Relaxed structures from a DFT study of NbCl5 adsorbed on Si-terminated NbSi2(10-12) precovered with 7.8 Cl per nm²

They can include metastable forms and reference structures, such as a clean host or a free molecule. Learned potentials proposed many of the starting structures, and made any amorphous part.

A slab (Cl17Nb28Si60), relaxed in rev-vdW-DF2 with the first 45 atoms held:
105
Lattice="14.3393 0 0 -4.658 10.7008 0 0 0 27.5" pbc="T T F"
Si 10.837 1.617 6
Si 6.56 2.243 6.037
Si -0.275 5.184 6
Si 9.787 5.81 6.037
Si 2.952 8.751 6
Si -1.325 9.377 6.037
Si 13.782 0.504 6.487
Si 2.67 4.071 6.487
Si 5.897 7.638 6.487
Nb 8.364 0.541 6.881
Si 4.105 1.081 6.863
Nb 11.592 4.108 6.881
Si 7.332 4.648 6.863
Nb 0.479 7.674 6.881
Si 10.559 8.215 6.863
Nb 0.284 2.986 7.313
Nb 3.511 6.553 7.313
Nb 6.738 10.12 7.313
Nb 1.702 0.082 7.744
Nb 4.929 3.648 7.744
Nb 8.156 7.215 7.744
Si 9.119 3.031 7.763
Si -1.993 6.598 7.763
Si 1.234 10.165 7.763
Si 12.238 1.901 8.138
Si 1.126 5.468 8.138
Si 4.353 9.035 8.138
Si 6.803 2.023 8.588
Si 2.526 2.649 8.626
Si 10.03 5.59 8.588
Si 5.753 6.216 8.626
Si -1.082 9.157 8.588
Si 8.981 9.783 8.626
Si 9.748 0.911 9.076
Si -1.364 4.478 9.076
Si 1.863 8.045 9.076
Nb 4.331 0.947 9.47
Si 0.071 1.487 9.451
Nb 7.558 4.514 9.47
Si 3.298 5.054 9.451
Nb 10.785 8.081 9.47
Si 6.525 8.621 9.451
Nb 10.589 3.393 9.901
Nb -0.523 6.96 9.901
Nb 2.704 10.526 9.901
Nb 12.001 0.498 10.269
Si 5.083 3.434 10.319
Nb 0.902 4.069 10.334
Si 8.331 6.987 10.329
Nb 4.124 7.625 10.283
Si -2.806 10.602 10.339
Si 8.207 2.3 10.69
Si 11.401 5.863 10.694
Si 0.341 9.419 10.701
Si 1.746 6.663 11.135
Si 4.962 10.204 11.12
Si 12.854 3.089 11.203
Si 5.962 5.977 11.202
Si 9.168 9.562 11.228
Si 2.688 2.439 11.324
Si 5.71 1.328 11.749
Si 8.962 4.888 11.826
Si -2.175 8.503 11.758
Nb 0.234 1.363 12.029
Nb 3.581 4.99 11.953
Si -0.778 5.426 12.049
Nb 6.71 8.5 11.985
Si 2.567 8.995 12.13
Si 10.385 1.836 12.2
Nb 3.364 0.187 12.437
Nb 6.609 3.772 12.38
Nb 9.804 7.367 12.434
Si 12.184 0.084 12.841
Nb 7.974 0.798 12.781
Nb 0.151 7.909 12.829
Nb 11.229 4.418 12.919
Si 4.401 7.475 12.87
Si 1.288 4.667 12.979
Si 7.437 6.331 13.127
Si 4.263 2.795 13.248
Si -3.67 9.966 13.257
Si -2.227 6.757 13.487
Si 1.005 10.247 13.498
Si 12.442 2.194 13.746
Si 8.88 3.056 13.701
Si 5.129 9.845 13.721
Si 2.316 6.733 13.896
Cl 0.784 2.865 14.197
Cl 6.564 5.128 14.694
Cl 9.693 8.659 14.733
Cl 2.538 0.005 14.876
Cl 6.76 0.406 15.131
Cl -1.065 7.539 15.118
Cl 4.107 2.843 15.344
Cl 11.575 4.745 15.329
Cl 12.478 1.635 15.766
Cl 8.899 2.977 15.795
Cl 5.42 9.433 15.762
Cl 2.66 6.401 15.935
Cl 8.933 6.388 17.114
Cl 5.798 6.405 17.959
Cl 8.405 9.458 18.028
Nb 7.668 7.429 18.782
Cl 8.863 6.366 20.398
Cl 6.361 8.513 20.375

A slab (Cl17Nb28Si60), relaxed in rev-vdW-DF2 with the first 45 atoms held:
105
Lattice="14.3393 0 0 -4.658 10.7008 0 0 0 27.5" pbc="T T F"
Si 10.837 1.617 6
Si 6.56 2.243 6.037
Si -0.275 5.184 6
Si 9.787 5.81 6.037
Si 2.952 8.751 6
Si -1.325 9.377 6.037
Si 13.782 0.504 6.487
Si 2.67 4.071 6.487
Si 5.897 7.638 6.487
Nb 8.364 0.541 6.881
Si 4.105 1.081 6.863
Nb 11.592 4.108 6.881
Si 7.332 4.648 6.863
Nb 0.479 7.674 6.881
Si 10.559 8.215 6.863
Nb 0.284 2.986 7.313
Nb 3.511 6.553 7.313
Nb 6.738 10.12 7.313
Nb 1.702 0.082 7.744
Nb 4.929 3.648 7.744
Nb 8.156 7.215 7.744
Si 9.119 3.031 7.763
Si -1.993 6.598 7.763
Si 1.234 10.165 7.763
Si 12.238 1.901 8.138
Si 1.126 5.468 8.138
Si 4.353 9.035 8.138
Si 6.803 2.023 8.588
Si 2.526 2.649 8.626
Si 10.03 5.59 8.588
Si 5.753 6.216 8.626
Si -1.082 9.157 8.588
Si 8.981 9.783 8.626
Si 9.748 0.911 9.076
Si -1.364 4.478 9.076
Si 1.863 8.045 9.076
Nb 4.331 0.947 9.47
Si 0.071 1.487 9.451
Nb 7.558 4.514 9.47
Si 3.298 5.054 9.451
Nb 10.785 8.081 9.47
Si 6.525 8.621 9.451
Nb 10.589 3.393 9.901
Nb -0.523 6.96 9.901
Nb 2.704 10.526 9.901
Nb 12.013 0.463 10.303
Nb 0.896 4.083 10.34
Nb 4.13 7.633 10.308
Si -2.82 10.597 10.318
Si 5.103 3.461 10.352
Si 8.299 7.02 10.357
Si 8.195 2.269 10.723
Si 11.392 5.877 10.709
Si 0.336 9.403 10.685
Si 12.841 3.106 11.225
Si 5.942 5.947 11.185
Si 1.772 6.691 11.184
Si 4.937 10.21 11.202
Si 2.721 2.454 11.267
Si 9.193 9.561 11.281
Si 8.996 4.881 11.631
Si 5.806 1.297 11.731
Si -2.179 8.497 11.692
Nb 0.318 1.41 11.954
Si 10.382 1.859 12.026
Nb 3.603 4.945 12.016
Nb 6.707 8.538 11.981
Si -0.811 5.453 12.063
Si 2.561 8.929 12.123
Nb 3.39 0.187 12.347
Nb 6.664 3.73 12.538
Nb 9.727 7.315 12.548
Si 12.36 0.687 12.831
Nb 8.055 0.78 12.944
Si 4.343 7.229 12.894
Nb 0.062 7.948 12.868
Nb 11.184 4.461 12.976
Si 1.311 5.232 13.035
Si 4.276 2.67 13.162
Si 7.167 6.38 13.194
Si -3.631 9.982 13.257
Si 0.998 10.208 13.425
Si -2.261 6.833 13.457
Si 9.016 3.089 13.614
Si 4.523 9.285 13.812
Si 12.829 2.69 14.05
Cl 0.695 2.759 14.111
Cl 7.335 9.778 14.202
Cl 3.666 4.23 14.63
Cl 3.501 1.16 14.744
Nb 8.609 5.19 14.971
Si 1.083 6.551 14.96
Cl -1.521 8.1 15.043
Cl 9.397 1.5 15.11
Cl 6.695 3.539 15.141
Cl 9.539 7.471 15.069
Cl 6.555 0.263 15.179
Cl 6.462 6.589 15.294
Cl -3.92 10.316 15.321
Cl 10.959 4.726 15.482
Cl 4.755 9.208 15.899
Cl 12.638 1.98 16.017
Cl -0.165 5.359 16.148
Cl 2.632 6.906 16.264
Cl 8.478 5.129 17.336

A slab (Cl17Nb28Si60), relaxed in rev-vdW-DF2 with the first 45 atoms held:
105
Lattice="14.3393 0 0 -4.658 10.7008 0 0 0 27.5" pbc="T T F"
Si 10.837 1.617 6
Si 6.56 2.243 6.037
Si -0.275 5.184 6
Si 9.787 5.81 6.037
Si 2.952 8.751 6
Si -1.325 9.377 6.037
Si 13.782 0.504 6.487
Si 2.67 4.071 6.487
Si 5.897 7.638 6.487
Nb 8.364 0.541 6.881
Si 4.105 1.081 6.863
Nb 11.592 4.108 6.881
Si 7.332 4.648 6.863
Nb 0.479 7.674 6.881
Si 10.559 8.215 6.863
Nb 0.284 2.986 7.313
Nb 3.511 6.553 7.313
Nb 6.738 10.12 7.313
Nb 1.702 0.082 7.744
Nb 4.929 3.648 7.744
Nb 8.156 7.215 7.744
Si 9.119 3.031 7.763
Si -1.993 6.598 7.763
Si 1.234 10.165 7.763
Si 12.238 1.901 8.138
Si 1.126 5.468 8.138
Si 4.353 9.035 8.138
Si 6.803 2.023 8.588
Si 2.526 2.649 8.626
Si 10.03 5.59 8.588
Si 5.753 6.216 8.626
Si -1.082 9.157 8.588
Si 8.981 9.783 8.626
Si 9.748 0.911 9.076
Si -1.364 4.478 9.076
Si 1.863 8.045 9.076
Nb 4.331 0.947 9.47
Si 0.071 1.487 9.451
Nb 7.558 4.514 9.47
Si 3.298 5.054 9.451
Nb 10.785 8.081 9.47
Si 6.525 8.621 9.451
Nb 10.589 3.393 9.901
Nb -0.523 6.96 9.901
Nb 2.704 10.526 9.901
Nb 12.001 0.499 10.269
Si 5.084 3.434 10.32
Nb 0.902 4.07 10.335
Si 8.331 6.988 10.328
Nb 4.124 7.626 10.283
Si -2.807 10.601 10.339
Si 8.207 2.3 10.691
Si 11.401 5.861 10.694
Si 0.342 9.418 10.701
Si 1.746 6.664 11.136
Si 4.961 10.204 11.122
Si 12.853 3.087 11.202
Si 5.959 5.978 11.201
Si 9.163 9.561 11.225
Si 2.688 2.439 11.324
Si 5.712 1.327 11.751
Si 8.963 4.888 11.825
Si -2.17 8.499 11.758
Nb 0.235 1.363 12.03
Nb 3.581 4.99 11.953
Nb 6.712 8.504 11.984
Si -0.78 5.425 12.055
Si 2.565 8.996 12.129
Si 10.386 1.839 12.201
Nb 3.365 0.185 12.433
Nb 6.61 3.773 12.382
Nb 9.806 7.369 12.431
Si 12.18 0.1 12.843
Nb 7.977 0.798 12.781
Nb 0.154 7.91 12.831
Nb 11.226 4.419 12.915
Si 4.4 7.482 12.87
Si 1.289 4.67 12.982
Si 7.434 6.332 13.118
Si 4.264 2.796 13.246
Si -3.681 9.951 13.242
Si -2.229 6.752 13.495
Si 1.007 10.248 13.504
Si 8.881 3.055 13.704
Si 5.139 9.851 13.73
Si 12.443 2.211 13.759
Si 2.318 6.735 13.902
Cl 0.791 2.861 14.197
Cl 6.58 5.149 14.709
Cl 9.683 8.647 14.741
Cl 2.542 0 14.859
Cl 6.773 0.419 15.122
Cl -1.065 7.543 15.114
Cl 4.113 2.829 15.341
Cl 11.496 4.808 15.336
Cl 12.48 1.669 15.783
Cl 8.893 2.979 15.799
Cl 5.455 9.421 15.761
Cl 2.666 6.398 15.939
Cl 0.095 9.66 17.646
Cl 1.406 1.504 17.836
Cl -3.022 8.986 18.083
Nb 3.011 0.085 18.652
Cl 4.438 1.912 18.865
Cl -1.812 10.427 20.876

A slab (Cl17Nb28Si60), relaxed in rev-vdW-DF2 with the first 45 atoms held:
105
Lattice="14.3393 0 0 -4.658 10.7008 0 0 0 27.5" pbc="T T F"
Si 10.837 1.617 6
Si 6.56 2.243 6.037
Si -0.275 5.184 6
Si 9.787 5.81 6.037
Si 2.952 8.751 6
Si -1.325 9.377 6.037
Si 13.782 0.504 6.487
Si 2.67 4.071 6.487
Si 5.897 7.638 6.487
Nb 8.364 0.541 6.881
Si 4.105 1.081 6.863
Nb 11.592 4.108 6.881
Si 7.332 4.648 6.863
Nb 0.479 7.674 6.881
Si 10.559 8.215 6.863
Nb 0.284 2.986 7.313
Nb 3.511 6.553 7.313
Nb 6.738 10.12 7.313
Nb 1.702 0.082 7.744
Nb 4.929 3.648 7.744
Nb 8.156 7.215 7.744
Si 9.119 3.031 7.763
Si -1.993 6.598 7.763
Si 1.234 10.165 7.763
Si 12.238 1.901 8.138
Si 1.126 5.468 8.138
Si 4.353 9.035 8.138
Si 6.803 2.023 8.588
Si 2.526 2.649 8.626
Si 10.03 5.59 8.588
Si 5.753 6.216 8.626
Si -1.082 9.157 8.588
Si 8.981 9.783 8.626
Si 9.748 0.911 9.076
Si -1.364 4.478 9.076
Si 1.863 8.045 9.076
Nb 4.331 0.947 9.47
Si 0.071 1.487 9.451
Nb 7.558 4.514 9.47
Si 3.298 5.054 9.451
Nb 10.785 8.081 9.47
Si 6.525 8.621 9.451
Nb 10.589 3.393 9.901
Nb -0.523 6.96 9.901
Nb 2.704 10.526 9.901
Nb 12.018 0.462 10.299
Nb 0.899 4.085 10.343
Nb 4.13 7.632 10.297
Si -2.809 10.6 10.327
Si 5.107 3.445 10.354
Si 8.302 7.021 10.357
Si 8.208 2.282 10.699
Si 11.389 5.879 10.71
Si 0.343 9.41 10.694
Si 12.842 3.114 11.237
Si 5.928 5.948 11.195
Si 1.772 6.707 11.188
Si 4.947 10.201 11.162
Si 2.719 2.439 11.266
Si 9.202 9.568 11.282
Si 8.999 4.877 11.649
Si -2.178 8.5 11.684
Si 5.796 1.273 11.781
Nb 0.32 1.411 11.954
Nb 3.593 4.948 12.013
Nb 6.713 8.54 11.973
Si 10.393 1.841 12.054
Si -0.816 5.46 12.068
Si 2.531 8.96 12.16
Nb 3.413 0.169 12.368
Nb 6.67 3.725 12.527
Nb 9.728 7.322 12.545
Si 12.372 0.671 12.826
Nb 8.065 0.808 12.826
Si 4.307 7.258 12.88
Nb 0.062 7.973 12.865
Nb 11.193 4.476 12.985
Si 1.3 5.251 13.037
Si 4.273 2.675 13.148
Si 7.173 6.389 13.186
Si -3.625 9.993 13.267
Si -2.261 6.85 13.453
Si 9.044 3.011 13.645
Si 1.095 10.214 13.652
Si 4.548 9.331 13.773
Si 12.789 2.68 14.043
Cl 0.657 2.761 14.131
Cl 7.336 9.772 14.201
Cl 3.652 4.249 14.606
Cl 3.499 1.205 14.721
Nb 8.6 5.16 14.922
Si 1.096 6.568 14.97
Cl -1.515 8.111 15.039
Cl 6.636 3.526 15.082
Cl 9.521 7.458 15.062
Cl 8.986 1.444 15.205
Cl 6.463 6.573 15.277
Cl -3.917 10.313 15.334
Cl 10.969 4.774 15.475
Cl 1.429 10.37 15.723
Cl 4.746 9.194 15.854
Cl 12.524 1.946 15.99
Cl -0.167 5.382 16.15
Cl 2.657 6.863 16.273
Cl 8.453 5.051 17.286

A slab (Cl17Nb28Si60), relaxed in rev-vdW-DF2 with the first 45 atoms held:
105
Lattice="14.3393 0 0 -4.658 10.7008 0 0 0 27.5" pbc="T T F"
Si 10.837 1.617 6
Si 6.56 2.243 6.037
Si -0.275 5.184 6
Si 9.787 5.81 6.037
Si 2.952 8.751 6
Si -1.325 9.377 6.037
Si 13.782 0.504 6.487
Si 2.67 4.071 6.487
Si 5.897 7.638 6.487
Nb 8.364 0.541 6.881
Si 4.105 1.081 6.863
Nb 11.592 4.108 6.881
Si 7.332 4.648 6.863
Nb 0.479 7.674 6.881
Si 10.559 8.215 6.863
Nb 0.284 2.986 7.313
Nb 3.511 6.553 7.313
Nb 6.738 10.12 7.313
Nb 1.702 0.082 7.744
Nb 4.929 3.648 7.744
Nb 8.156 7.215 7.744
Si 9.119 3.031 7.763
Si -1.993 6.598 7.763
Si 1.234 10.165 7.763
Si 12.238 1.901 8.138
Si 1.126 5.468 8.138
Si 4.353 9.035 8.138
Si 6.803 2.023 8.588
Si 2.526 2.649 8.626
Si 10.03 5.59 8.588
Si 5.753 6.216 8.626
Si -1.082 9.157 8.588
Si 8.981 9.783 8.626
Si 9.748 0.911 9.076
Si -1.364 4.478 9.076
Si 1.863 8.045 9.076
Nb 4.331 0.947 9.47
Si 0.071 1.487 9.451
Nb 7.558 4.514 9.47
Si 3.298 5.054 9.451
Nb 10.785 8.081 9.47
Si 6.525 8.621 9.451
Nb 10.589 3.393 9.901
Nb -0.523 6.96 9.901
Nb 2.704 10.526 9.901
Nb 12.001 0.498 10.27
Si 5.083 3.434 10.319
Nb 0.902 4.07 10.334
Si 8.331 6.988 10.329
Nb 4.125 7.626 10.282
Si -2.806 10.601 10.34
Si 8.207 2.299 10.691
Si 11.401 5.862 10.694
Si 0.341 9.419 10.701
Si 1.747 6.663 11.133
Si 4.961 10.204 11.123
Si 12.853 3.087 11.202
Si 5.962 5.978 11.2
Si 9.168 9.563 11.231
Si 2.687 2.439 11.323
Si 5.712 1.327 11.75
Si 8.961 4.89 11.826
Si -2.174 8.502 11.761
Nb 0.235 1.364 12.029
Nb 3.582 4.989 11.952
Nb 6.712 8.504 11.985
Si -0.781 5.424 12.053
Si 2.567 8.995 12.128
Si 10.385 1.84 12.201
Nb 3.365 0.186 12.436
Nb 6.607 3.772 12.38
Nb 9.805 7.368 12.433
Si 12.181 0.099 12.844
Nb 7.976 0.796 12.784
Nb 0.154 7.908 12.827
Nb 11.224 4.42 12.914
Si 4.403 7.482 12.868
Si 1.289 4.673 12.98
Si 7.432 6.332 13.126
Si 4.262 2.792 13.246
Si -3.67 9.965 13.257
Si -2.228 6.753 13.494
Si 1.006 10.245 13.499
Si 8.878 3.057 13.703
Si 5.141 9.85 13.732
Si 12.443 2.213 13.753
Si 2.321 6.737 13.897
Cl 0.787 2.865 14.194
Cl 6.549 5.13 14.689
Cl 9.685 8.654 14.733
Cl -2.122 10.696 14.879
Cl 6.76 0.402 15.133
Cl -1.048 7.539 15.111
Cl 4.105 2.835 15.34
Cl 11.497 4.806 15.336
Cl 12.474 1.679 15.78
Cl 8.887 2.984 15.797
Cl 5.466 9.408 15.761
Cl 2.673 6.405 15.934
Cl 8.576 6.495 17.193
Cl 8.45 9.639 18.056
Cl -2.765 7.253 18.213
Nb 9.474 7.794 18.92
Cl 8.397 6.486 20.446
Cl 10.37 9.082 20.639

A slab (Cl17Nb28Si60), relaxed in rev-vdW-DF2 with the first 45 atoms held:
105
Lattice="14.3393 0 0 -4.658 10.7008 0 0 0 27.5" pbc="T T F"
Si 10.837 1.617 6
Si 6.56 2.243 6.037
Si -0.275 5.184 6
Si 9.787 5.81 6.037
Si 2.952 8.751 6
Si -1.325 9.377 6.037
Si 13.782 0.504 6.487
Si 2.67 4.071 6.487
Si 5.897 7.638 6.487
Nb 8.364 0.541 6.881
Si 4.105 1.081 6.863
Nb 11.592 4.108 6.881
Si 7.332 4.648 6.863
Nb 0.479 7.674 6.881
Si 10.559 8.215 6.863
Nb 0.284 2.986 7.313
Nb 3.511 6.553 7.313
Nb 6.738 10.12 7.313
Nb 1.702 0.082 7.744
Nb 4.929 3.648 7.744
Nb 8.156 7.215 7.744
Si 9.119 3.031 7.763
Si -1.993 6.598 7.763
Si 1.234 10.165 7.763
Si 12.238 1.901 8.138
Si 1.126 5.468 8.138
Si 4.353 9.035 8.138
Si 6.803 2.023 8.588
Si 2.526 2.649 8.626
Si 10.03 5.59 8.588
Si 5.753 6.216 8.626
Si -1.082 9.157 8.588
Si 8.981 9.783 8.626
Si 9.748 0.911 9.076
Si -1.364 4.478 9.076
Si 1.863 8.045 9.076
Nb 4.331 0.947 9.47
Si 0.071 1.487 9.451
Nb 7.558 4.514 9.47
Si 3.298 5.054 9.451
Nb 10.785 8.081 9.47
Si 6.525 8.621 9.451
Nb 10.589 3.393 9.901
Nb -0.523 6.96 9.901
Nb 2.704 10.526 9.901
Nb 11.991 0.491 10.316
Si 5.05 3.431 10.338
Si 8.297 6.976 10.304
Nb 4.143 7.629 10.338
Si -2.786 10.59 10.333
Nb 0.896 4.067 10.413
Si 8.173 2.285 10.696
Si 11.439 5.835 10.651
Si 0.358 9.396 10.724
Si 6.061 6.008 11.125
Si 1.758 6.631 11.122
Si 9.172 9.542 11.107
Si 5.001 10.171 11.134
Si 2.797 2.444 11.191
Si 12.875 3.115 11.195
Si 5.679 1.331 11.699
Si 8.91 4.902 11.65
Si -2.093 8.518 11.765
Nb 0.269 1.254 12.022
Si 2.564 9.011 12.043
Si 10.31 1.899 12.051
Nb 3.555 4.967 12.138
Si -0.872 5.534 12.092
Nb 6.83 8.496 12.063
Nb 9.902 7.301 12.263
Nb 6.533 3.767 12.38
Nb 3.153 0.32 12.625
Nb 8.019 0.813 12.91
Nb 11.123 4.413 12.851
Si 4.498 7.556 12.931
Nb 0.232 7.921 12.936
Si 12.371 1.965 13.19
Si 1.116 4.789 13.151
Si -3.804 9.592 13.274
Si 8.776 3.256 13.431
Si 5.428 10.085 13.619
Si 0.916 10.393 13.556
Si 8.051 10.385 13.563
Si 6.109 5.929 13.7
Si -2.305 6.731 13.731
Si 2.426 6.688 13.726
Cl 1.581 1.787 14.007
Cl 8.17 7.376 14.03
Si 4.015 3.829 14.336
Cl 5.942 3.027 14.801
Cl 4.146 0.578 14.974
Cl 12.082 3.054 14.996
Nb 2.621 9.1 14.998
Cl 0.44 4.417 15.093
Cl 9.338 4.404 15.125
Cl -3.197 9.534 15.29
Cl 7.889 0.845 15.377
Cl 0.213 8.28 15.398
Cl 5.15 9.236 15.651
Cl 8.104 10.449 15.688
Cl 6.002 6.033 15.82
Cl -2.303 6.451 15.815
Cl 2.769 6.691 15.869
Cl 3.311 3.593 16.279
Cl 2.378 9.416 17.373
